{"formula": "Co7Pt", "sg": "Fm-3m", "case": "dilute Au solute", "xc": "r²SCAN", "E_sol(Au) [eV]": 0.25, "solution enthalpy ΔH_sol of Au at the solid solubility limit [eV]": 0.25, "Au impurity relaxation volume Ω_rel [Å³]": 6.5}
{"formula": "Ti3Ta2C4", "sg": "C2/m", "xc": "r²SCAN", "ρ [g/cm3]": 8.72, "E_hull (compound itself excluded from the hull) [meV per atom]": 18, "E_coh [eV/atom]": 7.60, "N(EF) [per eV per atom]": 0.33}
{"formula": "LaP3O9", "sg": "C2221", "xc": "r²SCAN", "self-trapped hole (STH) level above Ev [eV]": 2.71, "self-trapping energy EST of a hole [eV]": 1.079}
{"formula": "HfPtSi", "sg": "Pnma", "xc": "GGA-PBEsol", "incompressibility [GPa]": 208}